DFT results

Q: What does r²SCAN give for InCu3 (P-6m2)?
A: The mass density is 8.735 g cm⁻³, the average nearest-neighbour interatomic distance is 2.575 angstrom, the lattice parameter a is 2.845 angstrom, the unit cell dimension c is 8.286 angstrom and the avg. NN distance at the In site (12 neighbors) is 2.817 angstrom.

Task: estimate the r²SCAN result for rhombohedral AuCNS (R3m, no. 160).
Answer: mass density 4.992 g cm⁻³, average nearest-neighbour interatomic distance 1.515 angstrom, lattice parameter a 4.079 angstrom, unit cell dimension c 17.66 angstrom and average distance from the Au site to its first coordination shell 2.080 angstrom

Q: What does r²SCAN give for ceria (CeO2) (Fm-3m, no. 225) (under biaxial strain of -1.5% in the (110) plane)?
A: The mass density is 7.218 g cm⁻³, the average nearest-neighbour interatomic distance is 2.322 angstrom, the distance from oxygen to the closest atom in its first coordination shell is 2.322 angstrom, the distance from O to its farthest first-shell neighbor is 2.365 angstrom and the lattice strain Δd/d_0 of the (110) planes is 1.549 %.
Experimentally, unstrained CeO2 (cubic, Fm-3m) has a density of 7.13 g/cm³ (polycrystal, 294 K).

Task: estimate the r²SCAN result for rhombohedral VNbC (R3m, no. 160).
Answer: mass density 6.837 g cm⁻³, average nearest-neighbour interatomic distance 2.072 angstrom, lattice parameter a 3.055 angstrom, unit cell dimension c 14.05 angstrom and avg. NN distance at the V site (3 neighbors) 2.015 angstrom